Calculated properties

Formula, Space group, System, Theory, Remark, Vacancy trapping energy of interstitial iodine neglecting zero-point energy (positive when trapping is favorable) [eV], "I–vacancy binding energy (relative to interstitial I, positive for attraction, with r2SCAN ZPE correction) [eV]"
titanium mononitride, Fm3̄m, "I trapped at a vacancy of Ti, 6 N and 4 Ti around the iodine atom", r²SCAN+rVV10 on rescaled r²SCAN geometries, "not checked against measurements; the small cell strains the interstitial, raising its energy", 5.04, 5.05